Calculations on a suspended (100)-oriented film, 1.16 nm in thickness, of Ir (Fm-3m, No. 225) (slab of 6 atomic layers, ordered F adlayer (6.7 atoms/nm²) on the top surface, 300 K, transport along [011]) with PBEsol + non-self-consistent spin-orbit coupling on rescaled r2SCAN geometries (remark: not checked against measurements) yield a ballistic conductance per unit width of 16.0 G₀/nm, a Sharvin conductance per unit area of 1.08 ×10¹⁵ S/m², a (G_bal/A)/(G_bal/A)_bulk of 0.554, a relative conductivity σ/σ_bulk (constant-τ approximation, same τ for both) of 0.352 and a ballistic conductance relative to the clean film along the same crystal direction of 0.737. Calculations on a suspended (110)-oriented film, 0.67 nm in thickness, of Mo (Im-3m, No. 229) (slab of 3 atomic layers, ordered H adlayer (7.1 atoms/nm²) on the top surface, 300 K, transport along [001]) with RPBE on rescaled r2SCAN geometries (remark: not checked against measurements) yield a ballistic conductance per unit width of 10.7 G₀/nm, a Sharvin conductance per unit area of 1.23 ×10¹⁵ S/m², a (G_bal/A)/(G_bal/A)_bulk of 0.984, a relative conductivity σ/σ_bulk (constant-τ approximation, same τ for both) of 0.648 and a ballistic conductance relative to the clean film along the same crystal direction of 0.820.